Calculated properties

formula & symmetry & case & method & remark & result \\
\hline
O-covered Mo(110) (0.50 ML, threefold sites, 2×1) & - & N atom (bonded to 2 C and Hf; one of 2 alike) of intact adsorbed Hf(NMe2)4, coverage 0.89 per nm² & r²SCAN on r²SCAN+rVV10 geometries & partly dissociated, with a bond stretched by over 18%; at best metastable, as a reacted form is lower; the hole is probably overscreened in this small cell & Q$_{Bader}$ of N (final state, incl. core-hole charge) -1.19 e; screening electrons gained by the adsorbate with the core hole (Bader count, which overstates charge transfer) 0.45 \\
amorphous Al2O3 with 7.2 OH per nm² & - & GeCl4 adsorbed, 1.11 nm² cell, gas at 10 Pa & transition-state theory on r²SCAN+rVV10 & not checked against measurements; includes a surface proton's move; one patch of a glass that a learned potential made; the slab has a lower form & log10 of the equilibrium fractional coverage by the intact molecule at 250 °C, ignoring reactions -5.4 \\
bare Cu(111) & - & surface Cu atom (bonded to 9 Cu, and to S of the adsorbate; 0.1 Å above the adsorbate-free surface's top heavy atom) beside intact adsorbed PhSH, coverage 1.14 per nm² & PBEsol ΔSCF on r²SCAN+rVV10 geometries & its lab check passed, but had no case like this & Cu 2p3/2 binding energy (referenced to the Fermi level, calibrated to one measured line) 932.78 eV; ΔE$_{B}$(Cu 2p3/2) relative to the substrate line -0.03 eV \\
gaseous MnO2Cl⁻ & - & quartet, anion of: chlorodioxomanganese & ωB97M-V//ωB97X-D3(BJ) & a ground state's spin is unsure & E$_{el}$(doublet) − E$_{el}$(quartet) 0.27 eV \\
loss of NO from gas-phase Fe(CO)$_{2}$(NO)⁺ to form Fe(CO)$_{2}$⁺ & - & - & ωB97M-V//ωB97X-D3(BJ) & not checked against measurements; spin-contaminated & 0 K dissociation energy 1.13 eV \\
the gas-phase reaction RhCp(CO)(PMe3) → RhCp(CO) + PMe3 & - & - & r²SCAN-D4//PBE0-D3(BJ) & not checked against measurements; the program warned about an electronic state; a ground state's spin is unsure & BDE_298 260.5 kJ mol⁻¹ \\
W & Im$\bar{3}$m & interstitial oxygen atom at the 1/2⟨111⟩ edge dislocation, Burgers vector 1/2⟨111⟩, line along ⟨112⟩, glide plane (110), one defect per 7.7 Å of line & DFT-PBEsol & - & O nearest-neighbour distance at the dislocation core 2.05 Å; Löwdin charge on O at the dislocation core -0.57 e; lowest-energy site to core center distance 1.9 Å; excess Voronoi volume of the lowest-energy site, evaluated in the undecorated dislocation core 9.0 % \\
gas-phase reaction ZnMe2(CO) → ZnMe2 + CO & - & - & ωB97M-V//PBE0-D3(BJ) & not checked against measurements; a ligand is only loosely held & BDE_298 2.8 kJ mol⁻¹; Gibbs energy change on reaction at 298 K and 1 bar -24 kJ mol⁻¹; Gibbs energy change on reaction at 500 K and 1 bar -46 kJ mol⁻¹; Gibbs energy change on reaction at 700 K and 1 bar -69 kJ mol⁻¹ \\
gaseous BaI2 & - & name: barium diiodide & ωB97M-V without VV10//ωB97X-D3(BJ) & - & dipole moment 6.26 D \\
free-standing ($\bar{1}$11) slab of monoclinic (P21/c) HfO$_{2}$ with 6 cation layers & - & bare, doped with 1 Be for Hf and 1 O vacancy per 44 Å² cell, dopants in the second cation layer & PBEsol on r²SCAN+rVV10 geometries & the same calculation in r2SCAN+rVV10 missed its lab check & segregation energy from the film's middle (negative if favorable) -0.361 eV per Be \\
amorphous InGaZnO4 of low density (5.24 g/cm³) & - & Ga atom (bonded to 4 O; 3.10 Å from the defect) at interstitial H (charge -1; as a hydroxyl; nearest metals Ga at 2.4 Å, Zn at 2.5 Å, Ga at 3.1 Å, Ga at 3.6 Å and Zn at 3.6 Å) & DFT-r2SCAN & such values missed their lab check; a learned potential made the glass; it may ionize in a larger cell; metals trap two of the electrons, and in HSE06 such forms are almost never as stable as charge +1; includes a lasting rearrangement of the glass & ⁷¹Ga C_Q -14.7 MHz; η$_{Q}$ 0.66 \\
gaseous MoO2ClBr & - & name: bromochlorodioxomolybdenum & ωB97X-D3(BJ) & - & O–Mo–O angle 107 ° \\